Calculated properties

Crystal	Space group	Case	Theory	Remark	Result
c-indium oxide	-	(Ga(In)–Zn(In)) defect complex, charge -1, on the In site with 6 O at 2.18 Å and the In site with 6 O at 2.13 to 2.23 Å, atom: Ga with 6 O at 1.99 to 2.10 Å, part of the defect	r2SCAN	-	net Bader charge on Ga in the ground state 1.96 e
Ni2Al3	P-3m1	free-standing 1.08 nm diameter [2-1-10] nanowire, 27 atoms per repeat, as Al16Ni11	r2SCAN	not checked against measurements	per-atom excess energy E_exc vs. bulk (0 K, extra atoms vs. Ni metal) 0.671 eV atom⁻¹; E_excess/A_nominal at 0 K (surplus atoms vs. metallic Ni) 2.14 J m⁻²
the reaction Mo(CH2CHCH2)Cp(CO)2* → MoCp(CO)2* + CH2CHCH2* on Mo(110) precovered with 4.6 NH per nm²	-	1.75 nm² cell	RPBE//rev-vdW-DF2	the barrier may be too high, as the path starts above the reactants' lowest state; the saddle has no imaginary mode on a rigid slab; the clean surface's value is doubtful	transition-state destabilization relative to the clean surface, both energies referenced to the gas (positive = less stable) 0.86 eV
ruthenium monosilicide (RuSi)	Pm-3m, cubic	in tension along [221], other stresses relaxed	RPBE	past the first instability in r2SCAN	true axial stress σ_t under 7.5% tensile strain 12.7 GPa; true axial stress σ_t under 10% tensile strain 15.4 GPa; true axial stress σ_t under 12.5% tensile strain 17.2 GPa; true axial stress σ_t under 15% tensile strain 18.3 GPa; true axial stress σ_t under 17.5% tensile strain 18.9 GPa; true axial stress σ_t under 20% tensile strain 19.3 GPa
reconstructed hydroxylated tetragonal SrTiO3(001), SrO-terminated, with OH bridging two Sr and lattice OH, after replacing 5.0 OH per nm² by F	-	1.21 nm² cell	r2SCAN+rVV10	-	vacuum-referenced VBM of the slab's upper half -6.25 eV; conduction band minimum of the slab's upper half relative to vacuum -3.63 eV
reaction HF + SiF3(OHf(OH)3) → SiF4 + Hf(OH)4 in aqueous solution	-	undissociated molecules at 1 mol/L in pure water, no explicit solvent	PBE0-D3(BJ)/SMD//B3LYP-D4	checked against only a few measurements; the continuum hydrates HF too weakly	Gibbs free energy change for the reaction at 25 °C 17.5 kJ mol⁻¹
amorphous In-Ga oxide (In:Ga = 1:5)	-	O atom (of a hydroxyl; neighbours Ga at 1.90 Å (which has 4 O), In at 2.27 Å (6 O), In at 2.35 Å (6 O); H at 0.972 Å; 0.97 Å from the defect) at interstitial H (charge +1; as a hydroxyl; nearest metals Ga at 2.3 Å, In at 2.6 Å, Ga at 2.7 Å, In at 2.9 Å and In at 2.9 Å), 1 eV broadening, energy scale calibrated to ZnO's measured peak	r2SCAN with half a core hole	not checked against measurements; a learned potential made the glass	O K-edge XANES peak height (absolute cross section, peak 1 of 4) 1.13 Mb; X-ray absorption cross-section σ at the 2nd of 4 O K-edge peaks 1.19 Mb; O K-edge absorption cross section at the 3rd of 4 peaks 1.14 Mb; photoabsorption cross-section σ at O K-edge peak 4 of 4 0.53 Mb
isolated Ag adatom on W(110) under 1.5% biaxial compressive strain	-	-	r2SCAN+rVV10	-	d_TS(ad–W), shortest, lowest-barrier hop 2.70 Å; elevation above the unadsorbed surface's outermost atom at the activated state of the easiest hop 2.32 Å; Bader charge at the transition state of the lowest-barrier hop -0.13 e; magnitude of the adatom's Hirshfeld spin moment at the transition state of the lowest-barrier hop 0.00 μB
hafnium nitride (HfN)	Fm-3m, cubic	free-standing (110) slab, 1.75 nm thick,, 11 atomic layers, 300 K, current along [001]	RPBE on rescaled r2SCAN geometries	not checked against measurements	ballistic conductance normalised to width 18.8 G₀/nm; Sharvin conductance per unit area 0.823 ×10¹⁵ S/m²; area-normalized ballistic conductance relative to bulk 0.789; fraction of bulk conductivity at the same constant scattering time 0.655; majority-spin fraction of the ballistic conductance 51 %
BAs (F-43m) at 3.12% Ge occupancy of the As site (1.1×10²¹ Ge atoms per cm³)	-	periodic array of neutral dopants, at the undoped r2SCAN lattice, no spin-orbit coupling	LAK on r2SCAN geometries	the same calculation in HSE06 missed its lab check	calculated ΔE_g (undoped host, same hole density, jellium background) 0.018 eV; optical mass m_opt with the acceptors replaced by host atoms and jellium at the same hole count 0.358 m_e; bare plasma frequency ω_p of the pristine host at equal hole density in a uniform neutralising background 2.10 eV
the reaction HCHO* → CH2* + O* on Ir(111) precovered with 1.9 hfac per nm²	-	1.61 nm² cell, hfac: hexafluoroacetylacetonate	r2SCAN+rVV10//rev-vdW-DF2	the same calculation in rev-vdW-DF2 missed its lab check on clean surfaces' barriers; the clean surface's cell may differ in width	transition-state destabilization relative to the clean surface, both energies referenced to the gas (positive = less stable) 0.20 eV
ordered Hf0.5Zr0.5O2	Pc, monoclinic	(N(O)–Si(Hf)) defect complex, polar orthorhombic phase, Hf and Zr in alternate (001) planes, charge +2, spin 1/2, on the O site with 2 Hf and 2 Zr at a mean 2.19 Å, about C1 symmetry, nucleus: Zr with 6 O at 2.00 to 2.17 Å and 1 N at 2.39 Å, 2.39 Å from the atom with the most spin	HSE06	-	C_Q(⁹¹Zr) 34.9 MHz; electric field gradient asymmetry parameter 0.80; atomic spin population (Voronoi partitioning) -0.005 electrons; spin-up minus spin-down s occupation in the atom's PAW sphere -0.001 electrons; d-orbital spin population in the atom's PAW sphere -0.003 electrons